Crystal	Case	Theory	Remark	Zinc-67 quadrupolar coupling C_Q [MHz]
amorphous InGaZnO4	Zn atom (bonded to 5 O; to 4 O without the defect; 3.47 Å from the defect) at interstitial H (charge -1; as H on metal; nearest metals Ga at 1.7 Å, Zn at 1.8 Å, Ga at 2.9 Å, Zn at 2.9 Å and Ga at 3.2 Å)	LAK on r²SCAN geometries	such values missed their lab check; a learned potential made the glass; usually not the lowest form at this charge	26.9